{"compound": "α-P3N5", "space_group": "C2/c", "method": "r²SCAN", "rms displacement along one axis (N, 0 K) [pm]": 5.5, "rms displacement along one axis (N, 300 K) [pm]": 8.2, "rms displacement along one axis (P, 0 K) [pm]": 3.7, "rms displacement along one axis (P, 300 K) [pm]": 5.6}
{"compound": "TeSe", "space_group": "P1", "method": "r²SCAN", "rms displacement along one axis (Se, 0 K) [pm]": 5.0, "rms displacement along one axis (Se, 300 K) [pm]": 13.7, "rms displacement along one axis (Te, 0 K) [pm]": 4.4, "rms displacement along one axis (Te, 300 K) [pm]": 12.9}